Calculated properties

- Ba2Ga2O5 in Pbca, temperature: 300, mass of: Ba, mass: 87.6: Boltzmann equation in r2SCAN, with Ba's mass set to 87.6 share of κ_lat due to interband phonon tunnelling at 300 K (r2SCAN, Boltzmann equation, mass substitution on one element) 25.53 %, four-phonon contribution to the total scattering rate of heat-carrying phonons at 300 K with one element's mass modified (BTE, r2SCAN) 10.2 %, mean free path above which phonons carry half of the heat at 300 K (Boltzmann transport equation, r²SCAN, altered mass for one element) 28.4 nm, lattice thermal conductivity along the a axis at 300 K from the Boltzmann transport equation in r2SCAN with the atomic mass of one element changed 2.18 W/(m·K), κL along b at 300 K (r2SCAN, phonon BTE, modified mass for one element) 1.55 W/(m·K), κph ∥ c (300 K, phonon BTE, DFT-r2SCAN, modified mass for one element) 2.48 W/(m·K)
- Gd3CdAlS7(21-31) slab in P6_3: r2SCAN meta-GGA surface energy σ 0.68 J m-2
- Ti3Ni13(001) slab in P4/mmm: DFT (PBEsol) surface energy σ 2.55 J m-2
- LaGaSe2 in Pm: AMSET without the carriers' screening of phonons (r2SCAN's bands fitted to HSE06's, with spin-orbit coupling) AMSET-calculated hole mobility μh at 600 K 37 cm²/Vs, maximum p-type power factor at 600 K from AMSET 12.3 μW/(cm K²), AMSET-predicted Seebeck coefficient α at nh = 10¹⁹ cm⁻³ and T = 600 K 307 μV K⁻¹, maximum p-type thermoelectric figure of merit at 600 K (assumed κL) 0.43, second-best-axis μp at 600 K computed with AMSET 35 cm²/Vs, Fröhlich scattering rate for holes in the pristine material at 600 K 110.6 per ps
- BaBS3 in P21/c, (10-2) surface: r2SCAN meta-GGA surface energy σ 0.27 J m-2
- LaSiO3F in P-62c: r2SCAN meta-GGA calculated smallest direct gap 5.50 eV
- Ti4VN4 in I4/m: Meep, on r2SCAN dense-line contrast of the mask 98.0 %, reticle-induced offset in best focus between two pitches 5.9 nm
- Ni2ZrGe in Pnma: r2SCAN meta-GGA volume 14.3 Å³/atom
- AcGe2 in I41/amd: r2SCAN meta-GGA ΔEf -0.71 eV atom⁻¹
- Mg4ZnSe5 in P21, temperature: 300, grain: 20, mass of: Zn, mass: 24.3: Boltzmann equation in the hybrid HSE06, with Zn's mass set to 24.3 orientationally averaged lattice thermal conductivity κ_lat with boundary scattering in 20 nm grains and a modified mass for one element (HSE06-BTE, T = 300 K) 3.83 W/(m·K)
- CaZn5(30-31) slab in P6/mmm: r2SCAN meta-GGA surface energy σ 1.06 J m-2
- Dy3Sc2S7 in C2/m: phonons alone in r2SCAN, at 300 K electron λ_mfp (300 K, r2SCAN, any SOC correction applied) 8.4 nm, ρph(300 K) 78.03 μΩ-cm